CuNbS₃ (Pnma, #62) by DFT (r2SCAN) -> K_0 47 GPa
TcCd₇As₁₆ (I222, #23) by r2SCAN+rVV10 -> D_calc 5.90 g/cc, energy above the convex hull of competing phases 125 meV/atom, E_coh 2.73 eV/atom
Ac3Pb4 (Cmcm), (113) surface by r2SCAN+rVV10 -> vacuum work function 3.63 eV
KTlIn2Se4 (P4/mcc) by r2SCAN+rVV10 -> shear modulus G 17 GPa, E-modulus 42 GPa
CaMgMo₆S₈ (P-1, #2) by r2SCAN+rVV10 -> total magnetic moment per atom 0.00 μB per atom
BaOsF₆ (R-3, #148) by DFT (r2SCAN) -> computed bandgap 0.65 eV
BiCuO₂ (P2₁/m, #11), (001) surface by r2SCAN+U+rVV10 -> surface energy σ 0.33 J/m²
Pt₁₁Ge₆ (Imm2, #44), (231) surface by DFT (r2SCAN) -> surface energy σ 1.20 J/m²
GeSiSb2As2 (Pnma) by DFT (r2SCAN) -> V/N 28.4 A^3/atom
LaMoO₅ (P2₁/c, #14) by DFT (r2SCAN) -> shear modulus G 18 GPa, E-modulus 49 GPa
LiBiO₃ (R-3, #148) by hybrid DFT (HSE06) -> computed minimum direct energy gap 2.87 eV, computed band gap in the presence of spin-orbit coupling 2.71 eV; vs measured: LiBiO3 (Pccn): optical gap 1.8 eV (diffuse reflectance), optical gap 1.63 eV (diffuse reflectance)
Hf₂GeTe₂ (P6₃/mmc, #194) by r2SCAN+D4 -> computed bandgap 0.00 eV